At the r2SCAN+U level, TlCr(SO4)2 [C2/m] shows a sizes of spin moments (with spin-orbit coupling, Cr) of 2.42 μB. At the r2SCAN+U level, cubic perovskite RbUO3 shows a sizes of spin moments (with spin-orbit coupling, U) of 0.88 μB. At the r2SCAN level, V12Pt3As [Pmmm] shows a sizes of spin moments (with spin-orbit coupling, V) of 0.00 μB. At the r2SCAN level, ScMnAu4 [P4/mmm] shows a sizes of spin moments (with spin-orbit coupling, Mn) of 4.21 μB. At the r2SCAN level, MnRh2Ir [I4/mmm] shows a sizes of spin moments (with spin-orbit coupling, Mn) of 3.73 μB. At the r2SCAN+rVV10 level, MnHf3Se8 [R-3m] shows a sizes of spin moments (with spin-orbit coupling, Mn) of 3.43 μB and a net spin moment (with spin-orbit coupling) of 3.16 μB per formula unit. At the r2SCAN+U level, TlGaUBr6 [P-31c] shows a sizes of spin moments (with spin-orbit coupling, U) of 1.86 μB and a net spin moment (with spin-orbit coupling) of 1.90 μB per formula unit. According to r2SCAN+rVV10, Ba2GaZrTe5 [Cmc2_1] has a sizes of spin moments (with spin-orbit coupling, Zr) of 0.26 μB. According to r2SCAN, Pa2NpO7 [R-3m] has a sizes of spin moments (with spin-orbit coupling, Np) of 2.52 μB and a net spin moment (with spin-orbit coupling) of 2.87 μB per formula unit. At the r2SCAN+U level, Tl2Cu3CrF12 [C2/m] shows a sizes of spin moments (with spin-orbit coupling, Cu) of 0.80 μB, a sizes of spin moments (with spin-orbit coupling, Cr) of 1.64 μB and a net spin moment (with spin-orbit coupling) of 1.00 μB per formula unit. According to r2SCAN+rVV10, K3LiPu2Se6 [C2/m] has a sizes of spin moments (with spin-orbit coupling, Pu) of 3.98 μB and a net spin moment (with spin-orbit coupling) of 7.75 μB per formula unit. According to r2SCAN, Ac2Fe2Si2C [C2/m] has a sizes of spin moments (with spin-orbit coupling, Fe) of 1.80 μB. At the r2SCAN level, Co5Pt7 [Cm] shows a sizes of spin moments (with spin-orbit coupling, Co) of 2.17 μB and a net spin moment (with spin-orbit coupling) of 12.43 μB per formula unit. According to r2SCAN, Ni2Pt8Zn [C2/m] has a sizes of spin moments (with spin-orbit coupling, Ni) of 1.02 μB, a sizes of spin moments (with spin-orbit coupling, Pt) of 0.19 μB and a net spin moment (with spin-orbit coupling) of 3.39 μB per formula unit. According to r2SCAN, Ti2Co2Ir2ZnAl [P-4m2] has a sizes of spin moments (with spin-orbit coupling, Co) of 1.28 μB. According to r2SCAN+U, Mn2UNpO8 [Cmmm] has a sizes of spin moments (with spin-orbit coupling, Mn) of 4.08 μB, a sizes of spin moments (with spin-orbit coupling, U) of 0.18 μB, a sizes of spin moments (with spin-orbit coupling, Np) of 1.11 μB and a net spin moment (with spin-orbit coupling) of 10.91 μB per formula unit.